Computed values

Within PBEsol, quasi-harmonic to first order, tetragonal LiTiO$_{2}$ (I4$_{1}$/amd) is found to have a mean linear thermal expansion at 300 K by PBEsol of 12.9 10⁻⁶/K, a mean linear thermal expansion from 300 to 1000 K by PBEsol of 15.6 10⁻⁶/K, a mean Grüneisen parameter at 300 K by PBEsol of 1.79, a thermal pressure coefficient at 300 K by PBEsol of 6.59 MPa/K, a thermal expansion along a at 300 K by PBEsol of 10.7 10⁻⁶/K and a thermal expansion along b at 300 K by PBEsol of 10.7 10⁻⁶/K.

Within PBEsol, quasi-harmonic to first order, cubic Ta$_{3}$V$_{3}$C (Fd-3m) is found to have a mean linear thermal expansion at 300 K by PBEsol of 5.0 10⁻⁶/K, a mean linear thermal expansion from 300 to 1000 K by PBEsol of 5.5 10⁻⁶/K, a mean Grüneisen parameter at 300 K by PBEsol of 1.32 and a thermal pressure coefficient at 300 K by PBEsol of 3.48 MPa/K.